We ran r2SCAN on Si at the fcc Cu Σ13(320)[001] STGB (substituting for Cu, 1.45 solute atoms per nm²) and found that its shortest Si-Cu distance is 2.25 Å, its Bader charge of the Si solute is 0.20 e and its expansion normal to the boundary, relative to the clean one is 0.01 Å.
When Si substituting for Cu at the (101)[010] symmetric tilt grain boundary in θ-CuAl2 (4.34 solute atoms per nm²) is calculated with r2SCAN (remark: a lower structure of the clean boundary exists; the solute's site lies off the boundary plane), the shortest Si-Cu distance is 2.42 Å, the shortest Si-Al distance is 2.47 Å, the Bader charge of the Si solute is -1.84 e and the expansion normal to the boundary, relative to the clean one is 0.23 Å.